Computed values

With r2SCAN, we obtain for ScMn6Al2Ge4 (P-6m2) (spins ferromagnetic) (remark: doubtful: it includes the strain energy of another functional's geometry) a heat of formation of -0.25 eV per atom.

With r2SCAN, we obtain for La4AsTe7 (P-4m2) a heat of formation of -1.58 eV per atom.

With PET-MAD-S 1.6 (machine-learned potential), we obtain for K2InGaTe4 (C2) an atomic volume of 38.4 A^3/atom.

Calculations on CrSCl (P3m1) (at 6 GPa) with SCAN0 yield a largest atomic spin magnetic moment of 3.076 Bohr magnetons.

Calculations on ZrCo2Al (Fm-3m) (on the lattice of ZrCo2Ga) with PBEsol+DMFT yield a maximum long-time d-shell magnetic moment in the paramagnetic phase of 0.384 Bohr magnetons, a largest instantaneous d-electron local moment of 1.427 Bohr magnetons and a mass enhancement factor of 1.715.

Calculations on HgZn3S3Se (P3m1) with WC yield a heat of formation of -0.62 eV per atom.

Calculations on MgHg3S2Se2 (R3m) with PBEsol yield a theoretical E_gap of 0.00 eV.

With HSE06, we obtain for InB3P3As (Cm) (-0.5% biaxial strain in the (001) plane) (remark: doubtful) a theoretical direct band gap of 0.823 eV.

Calculations on NiCoGe (I4mm) with r2SCAN (remark: doubtful) yield a mL (most magnetic element) of 0.033 Bohr magnetons.

With PBEsol, we obtain for Gd3AlO (P-4m2) (at 6 GPa) a lattice constant a of 4.629 angstrom, a lattice parameter c of 4.632 angstrom, a ρ_calc of 8.612 g/cc, a ⟨dNN⟩ of 2.506 angstrom, a distance from aluminum to the closest atom in its first coordination shell of 3.270 angstrom and a longest center-to-vertex distance in the Al coordination polyhedron of 3.279 angstrom.

When AgGaS2 (I-42d) is measured, the band gap is 2.62 eV (298 K). Calculations on chalcopyrite AgGaS2 with vdW-DF-C09 yield a theoretical direct band gap of 1.046 eV.

Calculations on Li3SbS3 (R-3) (+2% biaxial strain in the (0001) plane, other dimensions held) with r2SCAN yield a ⟨dNN⟩ of 2.486 angstrom, a distance from sulfur to the closest atom in its first coordination shell of 2.484 angstrom and a longest center-to-vertex distance in the S coordination polyhedron of 2.533 angstrom.